Calculated properties

crystal, space group, system, method, remark, result
InAl3N4, P3m1, +2.4% biaxial strain in the (0001) plane, DFT (PBEsol), -, "energy relative to the unstrained cell 14.52 meV/atom; mean in-plane stress, positive in tension 8.046 GPa"
Ta2SrS5O, Cm, "+2% uniaxial strain along [001], other dimensions held", r²SCAN+rVV10, -, "energy relative to the unstrained cell 1.518 meV/atom; uniaxial stress, positive in tension 1.096 GPa"
Al2Ga2InAs5, I-4m2, +3% uniaxial strain along [110], r2SCAN meta-GGA, -, "energy relative to the unstrained cell 5.211 meV/atom; uniaxial stress, positive in tension 2.396 GPa"
Zn4BeS3Te2, R3m, "+2% biaxial strain in the (10-10) plane, other dimensions held", r2SCAN meta-GGA, -, "energy relative to the unstrained cell 8.132 meV/atom; mean in-plane stress, positive in tension 2.815 GPa"
NbLiO2, P63/mmc, "-3% uniaxial strain along [11-20], other dimensions held", r2SCAN meta-GGA, -, "energy relative to the unstrained cell 12.87 meV/atom; uniaxial stress, positive in tension -14.93 GPa"
L12 Mn3Pt, Pm-3m, -1.2% uniaxial strain along [110], PET-OMat-S (machine-learned potential), -, "energy relative to the unstrained cell 1.515 meV/atom; uniaxial stress, positive in tension -3.210 GPa"
1T-HfSe2, P-3m1, "-3.6% biaxial strain in the (0001) plane, other dimensions held", DFT-LDA, -, "energy relative to the unstrained cell 29.14 meV/atom; mean in-plane stress, positive in tension -5.648 GPa"
Mg3N2, P63/mmc, "-2.25% biaxial strain in the (0001) plane, other dimensions held", DFT (PBEsol), -, "energy relative to the unstrained cell 12.73 meV/atom; mean in-plane stress, positive in tension -7.619 GPa"
LaSbS2F2, Pmn21, +0.75% biaxial strain in the (001) plane, PET-OMAD-S (machine-learned potential), -, "energy relative to the unstrained cell 1.050 meV/atom; mean in-plane stress, positive in tension 1.111 GPa"
3R-WS2, -, +3% shear strain between [1-100] and [11-20], PET-OMat-S+D3(BJ) (machine-learned potential), -, energy relative to the unstrained cell 4.638 meV/atom; shear stress 2.815 GPa
ZnMgSe2, R-3m, -3.6% biaxial strain in the (10-10) plane, SevenNet-l3i5 (machine-learned potential), -, "energy relative to the unstrained cell 13.34 meV/atom; mean in-plane stress, positive in tension -3.941 GPa"
Rb2Li2TeSe, Imma, +1% uniaxial strain along [001], mBEEF, -, "energy relative to the unstrained cell 0.173 meV/atom; uniaxial stress, positive in tension 0.234 GPa"
In4GaAs4Sb, I-4m2, -0.75% biaxial strain in the (001) plane, r2SCAN meta-GGA, -, "energy relative to the unstrained cell 0.824 meV/atom; mean in-plane stress, positive in tension -0.617 GPa"
SnGe, P3m1, +1.5% biaxial strain in the (11-20) plane, MACE-MPA-0+D3(BJ) (machine-learned potential), -, "energy relative to the unstrained cell 3.856 meV/atom; mean in-plane stress, positive in tension 1.438 GPa"
B1 ZnO, -, -1% uniaxial strain along [111], r2SCAN meta-GGA, -, "energy relative to the unstrained cell 0.744 meV/atom; uniaxial stress, positive in tension -2.442 GPa"
Al4Ni2TaTi, Pmm2, -3% uniaxial strain along [001], PET-OMat-S (machine-learned potential), -, "energy relative to the unstrained cell 6.064 meV/atom; uniaxial stress, positive in tension -4.337 GPa"
Al4NAs3, Amm2, +0.5% biaxial strain in the (001) plane, SevenNet-l3i5 (machine-learned potential), -, "energy relative to the unstrained cell 0.220 meV/atom; mean in-plane stress, positive in tension 0.356 GPa"
gamma-TiAl, P4/mmm, +2.4% shear strain between [001] and [110], PET-OMAD-S (machine-learned potential), -, energy relative to the unstrained cell 3.096 meV/atom; shear stress 2.618 GPa
Mg3Te2S, Cc, -0.75% biaxial strain in the (001) plane, PET-MAD-S 1.6 (machine-learned potential), -, "energy relative to the unstrained cell 0.856 meV/atom; mean in-plane stress, positive in tension -0.618 GPa"
K3Zn2F7, I4/mmm, +1.6% biaxial strain in the (100) plane, PET-MAD-S 1.6 (machine-learned potential), -, "energy relative to the unstrained cell 2.636 meV/atom; mean in-plane stress, positive in tension 1.789 GPa"
monoclinic As2Se3, -, -3% uniaxial strain along [001], r²SCAN+D3(BJ), -, "energy relative to the unstrained cell 5.920 meV/atom; uniaxial stress, positive in tension -2.304 GPa"
Al4GaP2As3, I-4m2, -1.5% uniaxial strain along [110], rev-vdW-DF2, -, "energy relative to the unstrained cell 1.201 meV/atom; uniaxial stress, positive in tension -1.124 GPa"
Ge4Sn2S4TeSe, Cm, -1.5% biaxial strain in the (001) plane, PET-MAD-S 1.6 (machine-learned potential), doubtful: it relaxed to a cell whose proportions differ from the given one's by over 8%, "energy relative to the unstrained cell 1.985 meV/atom; mean in-plane stress, positive in tension -0.909 GPa"
Zn3MgO4, P-43m, -3% uniaxial strain along [001], r2SCAN meta-GGA, -, "energy relative to the unstrained cell 1.847 meV/atom; uniaxial stress, positive in tension -1.540 GPa"